- MnRu5 in Cm: r²SCAN volume per atom 13 Å^3/atom
- CsMgPdCl6 in C2: r²SCAN+rVV10 mean net atomic charge of Cs from Bader analysis 0.90 e, mean net atomic charge of Mg from Bader analysis 1.74 e, mean net atomic charge of Pd from Bader analysis 0.97 e, mean net atomic charge of Cl from Bader analysis -0.60 e